First-principles data

crystal & case & theory & remark & result \\
\hline
the gas-phase dissociation GaMe(NMe2)2 → Ga(NMe2)2 + CH3 & - & ωB97M-V//ωB97X-D3(BJ) & not checked against measurements & bond dissociation energy (BDE) at 0 K 3.31 eV \\
gas-phase reaction CH3NCHC(CH2)OH → CH2CCHNCH2 + H2O & - & PBE0-D3(BJ) & the same calculation in ωB97M-V missed its lab check on main-group barriers & activation enthalpy of an individual reaction step at 298 K 334.2 kJ/mol; one-step entropy of activation (298 K, 1 bar) -3 J/(mol K) \\
wurtzite GaN co-doped with Be (16.7% of cation sites) and Sn (16.7% of cation sites) & zero stress, one Ga$_{32}$Be$_{8}$Sn$_{8}$N$_{48}$ special quasirandom structure (SQS) & r2SCAN & the same calculation in r2SCAN+rVV10 missed its lab check & high-frequency dielectric constant perpendicular to the c axis 5.73; ion-clamped dielectric constant parallel to c 5.94 \\
[AgI(H$_{2}$O)] species in an aqueous medium & geometry: linear, multiplicity: 1 & B3LYP-D4/C-PCM with no outer waters & - & max. harmonic vib. freq. 3818 1/cm \\